AgPt4Sr in F-43m by HISS => bulk modulus B0 154 GPa
Ba2AuCu in Fm-3m by AM05 => bulk modulus B0 31 GPa
MgCu2SiO4 in C2/m by PBEsol => bulk modulus B0 154 GPa
ZnCuCoZr in F-43m by PBEsol => bulk modulus B0 153 GPa
ScNbS4 in P2/c by SevenNet-l3i5 (machine-learned potential) => bulk modulus B0 65 GPa
CuY2La in P4mm by HSE06 => bulk modulus B0 43 GPa
WTaCN in Pmm2 by PET-OMat-S (machine-learned potential) => bulk modulus B0 362 GPa
Cu4PdCa in F-43m by PET-OMAD-S (machine-learned potential) => bulk modulus B0 110 GPa
Zn3HgSTe3 in R3m by PBEsol => bulk modulus B0 51 GPa
Ga4YN5 in I4/m by PET-OMAD-S+D3(BJ) (machine-learned potential) => bulk modulus B0 188 GPa
W3Ti2Ta in P4/mmm by PET-OMat-S (machine-learned potential) => bulk modulus B0 194 GPa
MgAs2O6 in C2/m by PBEsol => bulk modulus B0 52 GPa
InPtTi6 in Pm-3 by PET-MAD-S 1.6 (machine-learned potential) => bulk modulus B0 126 GPa
YIn2Al in P4/mmm by vdW-DF2 => bulk modulus B0 44 GPa
NbAlO4 in P2/c by r2SCAN => bulk modulus B0 221 GPa
Sc2YMgO in P4/mmm by MACE-MPA-0 (machine-learned potential) => bulk modulus B0 85 GPa
AlZnRh2 in P4/mmm by PET-MAD-S 1.6 (machine-learned potential) => bulk modulus B0 181 GPa
SnCu2Au in I-4m2 by PET-OMat-S (machine-learned potential) => bulk modulus B0 103 GPa
BaAg2Ga in R-3m by HSE06 => bulk modulus B0 39 GPa
GaScY2N4 in Pmmm by PBEsol => bulk modulus B0 179 GPa
Ga2AgAu2La in P-3m1 by PBEsol => bulk modulus B0 100 GPa
Sr6AsP3 in Cm by PET-MAD-S 1.6 (machine-learned potential) (remark: doubtful: it relaxed to a cell whose proportions differ from the given one's by over 8%) => bulk modulus B0 34 GPa
AuLuO2 in R-3m by MACE-MPA-0 (machine-learned potential) => bulk modulus B0 130 GPa
Ga2Ni4ZrSc in P-6m2 by PBEsol => bulk modulus B0 151 GPa
V2Zr2CN3 in Pm by PBEsol => bulk modulus B0 267 GPa
CuInSn2O6 in R3 by PBEsol => bulk modulus B0 131 GPa
Ni2PdCo2 in C2/m by EAM (force field) => bulk modulus B0 166 GPa
SnInCuTe4 in I-4 by PBEsol => bulk modulus B0 26 GPa
CdBi2PbO6 in R3 by SevenNet-l3i5 (machine-learned potential) => bulk modulus B0 83 GPa
CdLa2N2 in I4/mmm by PBEsol => bulk modulus B0 97 GPa
InZnScY in F-43m by SevenNet-l3i5 (machine-learned potential) => bulk modulus B0 63 GPa
half-Heusler PdZrGe by PET-OMAD-S (machine-learned potential) => bulk modulus B0 129 GPa